Computed values

LaScCuNi₃ in P3m1 by r2SCAN (remark: doubtful: the cells may be in different spin or electronic states, so their differences needn't come from the stated change) -> ΔH_mix relative to LaScCu₄ (P6/mmm) and LaScNi₄ (P6/mmm) 7.573 meV per atom